- α-cristobalite SiO2(101) at a hydroxyl coverage of 4.9 nm⁻² (one OH per silanol Si), reaction Ge-O-H* + ZrCl4 → Ge-O-ZrCl3* + HCl (next cycle's ligand exchange; following O-H* + GeCl4 → O-GeCl3* + HCl and then O-GeCl3* + H2O → O-GeCl2(OH)* + HCl and then O-GeCl2(OH)* + H2O → O-GeCl(OH)2* + HCl and then O-GeCl(OH)2* + H2O → O-Ge(OH)3* + HCl; the grafted Ge is bonded to one O of the surface), in-plane supercell area of 1.63 nm²: r2SCAN+rVV10 (remark: not checked against measurements) adsorption energy before reaction (negative if bound) -1.57 eV, reaction energy (from the separated reactants to the separated products) -0.25 eV, reaction energy (from the separated reactants to the separated products, at the best site found) -0.61 eV, reaction energy (from the separated reactants to the adsorbed products, before desorption) -0.79 eV, desorption energy of the gaseous product 0.54 eV